First-principles data

Ca4 Nb2 O9 [P-3c1, No. 165] was studied in r²SCAN, where its E_f equals -3.23 eV atom⁻¹.